Simulation summary

When hexagonal MnIn2TiO6 (P-6m2) is calculated with DFT-LDA (remark: doubtful), the DOS near EF (about ±0.4 eV) is 0.334 states/eV per atom and the spin polarization near the Fermi level is -15.81 %.

When the (010) surface of orthorhombic NiGe (5.2-Å-thick slab) is calculated with DFT (PBE), the surface energy γ is 1.37 J m-2.

When a Bi substitutional on Si (site 5 of 5) in monoclinic GeSi5N8 (Pm) (on 1 of 15 sublattice sites) is calculated with r2SCAN+rVV10, the M_tot per cell is 1 Bohr magnetons and the largest local spin magnetic moment μ_spin is 0.197 Bohr magnetons.

We ran DFT-LDA on a sheet of MgAl2H8 (P-3m1) (2 layers) and found that its E_vac − E_CBM is 3.52 eV.

We ran r2SCAN meta-GGA on the (110) surface of tetragonal Zn2SO (P4/mmm) (9.5-Å-thick slab) (remark: doubtful: it includes the strain energy of another functional's geometry) and found that its surface energy γ is -0.11 J m-2.

We ran DFT-LDA on trigonal Zr2S3Te (P3m1) and found that its DOS near EF (about ±0.4 eV) is 0.521 states/eV per atom.

When monoclinic MgCd4ZnS6 (Pm) is calculated with BLYP (remark: doubtful: it includes the strain energy of another functional's geometry), the heat of formation is -0.93 eV/atom.

We ran DFT-LDA on monoclinic Pb6Te2SeS3 (C2/m) and found that its computed band gap is 0.34 eV.